{"compound": "reduced-density amorphous InGaZnO4 (ρ = 4.75 g cm⁻³)", "system": "O atom (bonded to 1 In, 1 Ga and 1 Zn; to 2 In, 1 Ga and 1 Zn without the defect; 3.16 Å from the defect) at interstitial H (charge -1; as a hydroxyl; nearest metals Ga at 2.5 Å, Zn at 2.7 Å, In at 2.8 Å, In at 3.1 Å and In at 3.1 Å)", "method": "HSE06 on r2SCAN geometries", "remark": "such values missed their lab check; a learned potential made the glass; metals trap two of the electrons, and in HSE06 such forms are almost never as stable as charge +1; includes a lasting rearrangement of the glass; the sign means little, as η is near 1", "NQCC C_Q for ¹⁷O [MHz]": -3.42}